DFT results

rev-vdW-DF2 gives CH2CH2OH adsorbed on Mo(110) precovered with 5.3 I per nm² (1.12 nm² cell) a O-H bond length within the adsorbate of 0.98 Å.